Computed values

1. trigonal W2SSeTe2 (space group P3m1, no. 156): r2SCAN+rVV10 formation energy -0.4 eV/atom